Simulation summary

## amorphous InGaZnO4 of low density (4.75 g/cm³), In atom (neighbours O at 2.07, 2.14, 2.17 and 2.17 Å; nearest metal In at 3.02 Å; 2.03 Å from the defect) with the most spin in its sphere at an O vacancy (charge +1; the missing O was bonded to 3 In; nearest metals In at 2.0 Å, In at 2.2 Å, In at 2.3 Å, Ga at 3.3 Å and Ga at 3.7 Å)
DFT (r2SCAN) results
remark: a learned potential made the glass; this form is never the stable one in HSE06
l = 0 component of the spin population in the atom's PAW augmentation sphere: 0.086 electrons
np↑ − np↓ within the atomic PAW sphere: 0.049 electrons
d component of the site-projected spin magnetisation (PAW sphere): 0.012 electrons